First-principles data

According to DFT-r2SCAN, a neutral Ti vacancy in Ti2InN in P63/mmc (32-atom cell) has a DOS near EF (about ±0.4 eV) of 0.444 states/eV per atom.

According to DFT-r2SCAN, a neutral lead monovacancy (V_Pb) in CaNi4PbSi2 (calcium nickel lead silicide) in P-6m2 (calculated in a cell of 32 atoms) has a DOS near EF (about ±0.4 eV) of 0.571 states/eV per atom.

At the revTPSS level, an iodine dopant on a sulfur site (I_S) (next to 2 Mo and 1 Re) in ReMoS2Te2 in Imm2 (substituted fraction x = 1/8) shows a DOS near EF (about ±0.4 eV) of 0.388 states/eV per atom.

At the AM05 level, Fe2Co21B6 (iron cobalt boride) in Fm-3m shows a DOS near EF (about ±0.4 eV) of 1.092 states/eV per atom, a near-EF spin polarization of -50.91 % and a highest spin magnetic moment among all atomic sites of 2.794 μ_B.

According to r2SCAN+D3(BJ), a neutral sulfur monovacancy (V_S) (site 2 of 6) in TaWS3Se in P3m1 (calculated in a cell of 36 atoms) has a DOS near EF (about ±0.4 eV) of 0.363 states/eV per atom.

At the DFT-PBEsol level, W2NbTaS7O in Cm shows a DOS near EF (about ±0.4 eV) of 0.375 states/eV per atom.

According to DFT-r2SCAN, a neutral nitrogen interstitial (N_i) in Hf3Zr2N5 (hafnium zirconium nitride) in C2/m (calculated in a cell of 30 atoms) has a DOS near EF (about ±0.4 eV) of 0.252 states/eV per atom.

At the DFT-PBE level, intermetallic NiSn4 in Ccce shows a DOS near EF (about ±0.4 eV) of 0.410 states/eV per atom.

At the DFT-r2SCAN level, a niobium dopant on a tungsten site (Nb_W) in WMo3N4 (tungsten molybdenum nitride) in P-3m1 (substituted fraction x = 1/4) shows a DOS near EF (about ±0.4 eV) of 0.383 states/eV per atom.

At the DFT-PBE level, a neutral oxygen interstitial (O_i) in In2MnFeO6 (indium manganese iron oxide) in P-6m2 (calculated in a cell of 30 atoms) (remark: not the ground state; doubtful) shows a DOS near EF (about ±0.4 eV) of 0.296 states/eV per atom and a near-EF spin polarization of -29.32 %.

According to vdW-DF-C09, NiNa5SO2 in P4/mmm (remark: doubtful) has a DOS near EF (about ±0.4 eV) of 0.322 states/eV per atom and a near-EF spin polarization of -98.69 %.

According to rev-vdW-DF2, neutral interstitial boron (B_i) in CoSO in P3m1 (calculated in a cell of 27 atoms) has a DOS near EF (about ±0.4 eV) of 0.626 states/eV per atom.

According to DFT-PBE, Hf substituting for Ti in alpha-Ti in P63/mmc (under +1.6% of biaxial strain in the (0001) plane, 1 in 36) has a DOS near EF (about ±0.4 eV) of 1.213 states/eV per atom.

According to DFT-r2SCAN, Fe3PdN (iron palladium nitride) in Pm-3m has a DOS near EF (about ±0.4 eV) of 0.649 states/eV per atom, a near-EF spin polarization of -76.90 % and a highest spin magnetic moment among all atomic sites of 2.826 μ_B.

At the DFT-r2SCAN level, a neutral Cu interstitial in In5AlN2Sb4 in Pm (24-atom cell) shows a DOS near EF (about ±0.4 eV) of 0.168 states/eV per atom.

At the DFT-PBEsol level, a manganese dopant on a titanium site (Mn_Ti) (site 6 of 8) in AlTi4CN2 in P3m1 (x_Mn = 12.5%) (remark: doubtful) shows a DOS near EF (about ±0.4 eV) of 0.496 states/eV per atom.

According to LAK, a gallium dopant on an aluminum site (Ga_Al) in intermetallic RuPtAl2 in Fm-3m (x_Ga = 6.25%) (remark: doubtful) has a DOS near EF (about ±0.4 eV) of 0.300 states/eV per atom.

At the revPBE level, In4NSb3 in P-4m2 shows a DOS near EF (about ±0.4 eV) of 0.220 states/eV per atom.

At the GFN1-xTB (tight binding) level, neutral interstitial nitrogen (N_i) in Ti6SeS5 in P-6m2 (calculated in a cell of 36 atoms) shows a DOS near EF (about ±0.4 eV) of 2.772 states/eV per atom.

At the DFT-r2SCAN level, a neutral chromium monovacancy (v_Cr) in CrVO3 (chromium vanadium oxide) in R3c (calculated in a cell of 40 atoms) shows a DOS near EF (about ±0.4 eV) of 0.296 states/eV per atom, a near-EF spin polarization of -99.95 %, a net magnetic moment of the simulation cell (spin only) of 8 μ_B and a highest spin magnetic moment among all atomic sites of 2.285 μ_B.

According to PBE+D3(BJ), an arsenic dopant on a sulfur site (As_S) (site 2 of 3) in PtTaS3Se in P3m1 (substituted fraction x = 1/12) has a DOS near EF (about ±0.4 eV) of 0.379 states/eV per atom.

At the r2SCAN+SOC level, TaNbN2 (tantalum niobium nitride) in P-6m2 shows a DOS near EF (about ±0.4 eV) of 0.165 states/eV per atom.

At the DFT-r2SCAN level, an iron dopant on a nickel site (Fe_Ni) (next to 8 Zn) in intermetallic Ni5Zn2Al3 in P4/mmm (x_Fe = 20%) shows a DOS near EF (about ±0.4 eV) of 0.464 states/eV per atom, a near-EF spin polarization of -9.73 %, a net magnetic moment of the simulation cell (spin only) of 2.655 μ_B and a highest spin magnetic moment among all atomic sites of 3.042 μ_B.

According to PW91, InCuSSe in P3m1 has a DOS near EF (about ±0.4 eV) of 0.187 states/eV per atom.